compound  case  method  remark  adsorption energy for molecular (undissociated) adsorption, negative if favourable [eV]
amorphous HfO2 with 6.7 OH per nm², carrying the product of O-H* + Mo(NMe2)4 → O-Mo(NMe2)3* + HNMe2  H2 adsorbed, 1.19 nm² cell  rev-vdW-DF2//r2SCAN+rVV10  not checked against measurements; one patch of a glass that a learned potential made; the precursor's own reaction is doubtful  -0.09